{"formula": "Sr₆CaAl₄O₁₂Te", "sg": "P4/mmm, tetragonal", "xc": "r2SCAN", "density [g/cm³]": 4.91, "energy above competing phases [meV/atom]": 48, "cohesive energy [eV/atom]": 5.74}
{"formula": "LaBiO", "sg": "P4/nmm, tetragonal", "xc": "r2SCAN+rVV10", "volume [Å³/atom]": 24.4}
{"formula": "Mg₃CdO₄", "sg": "I4/mmm, tetragonal", "xc": "r2SCAN", "density [g/cm³]": 4.95, "energy above competing phases [meV/atom]": 101, "cohesive energy [eV/atom]": 4.64}
{"formula": "Ti2AuN", "sg": "P63/mmc", "xc": "r2SCAN", "energy of the cheapest swap of two unlike atoms [eV]": 3.52}
{"formula": "Bi₂PdO₄", "sg": "P4/ncc, tetragonal", "xc": "HSE06", "computed band gap [eV]": 1.55}
{"formula": "antiperovskite La₃PbC", "xc": "r2SCAN+rVV10", "density [g/cm³]": 7.44, "energy above competing phases [meV/atom]": -29, "cohesive energy [eV/atom]": 5.28, "states at Fermi level [per eV per atom]": 0.49}
{"formula": "MgScReN₄", "sg": "R3, rhombohedral", "xc": "r2SCAN", "computed band gap [eV]": 2.70}
{"formula": "Cu₂HgSiSe₃S", "sg": "Cm, monoclinic", "xc": "HSE06", "computed least direct gap [eV]": 1.11, "computed band gap with spin-orbit coupling [eV]": 1.07}
{"formula": "Zn₇PdSb₁₆F₆₄", "sg": "C2/m, monoclinic", "xc": "rev-vdW-DF2", "magnetic moment [μB/atom]": 0.00}
{"formula": "CdZnIn₄Se₄S₄", "sg": "F4̄3m, cubic", "xc": "r2SCAN", "density [g/cm³]": 5.33, "energy above competing phases [meV/atom]": 18, "cohesive energy [eV/atom]": 3.20}
{"formula": "Lu15CuTi16O56", "sg": "C2/m", "xc": "HSE06", "computed band gap with spin-orbit coupling [eV]": 1.90}
{"formula": "Ga2SiO5", "sg": "C2/m", "xc": "HSE06", "magnetic moment [μB/atom]": 0.00}
{"formula": "HoErOsB₆", "sg": "Pbam, orthorhombic", "xc": "LDA", "volume [Å³/atom]": 10.1}
{"formula": "K₂ZrSnTe₄", "sg": "P2/c, monoclinic", "xc": "r2SCAN+rVV10", "computed least direct gap [eV]": 0.95}
{"formula": "K₂Sr₂Te₃", "sg": "R3̄m, rhombohedral", "xc": "vdW-DF-cx", "density [g/cm³]": 4.08}
{"formula": "(101̄1)-oriented Cd₁₂Zn₃InNTe₁₅ surface", "sg": "R3m, rhombohedral", "xc": "r2SCAN", "surface energy [J/m2]": 0.28}